Compound & Space group & System & Theory & Remark & ΔH_f (E_F = E_VBM + E_g/2) [eV] \\
\hline
InGa7O12 & P-1 & N on O's site, site 2i at 0.46 0.19 0.97, in the growth that favours it most & r²SCAN with HSE06 band edges & - & 2.77 \\
delafossite CuAlO2 & R-3m & Mn on Cu's site, in the growth that favours it most & r²SCAN with HSE06 band edges & - & 2.00 \\
marcasite-type FeSe2 & - & Va_{Fe} defect, at the chemical potential limit most favorable to the defect & r²SCAN with HSE06 band edges & further charges may be stable & 0.88 \\
21R-SiC & R3m & Al_{C} defect, under growth conditions most conducive to the defect, on the 3a site at (0, 0, 0.27) & r²SCAN with HSE06 band edges & further charges may be stable & 7.20 \\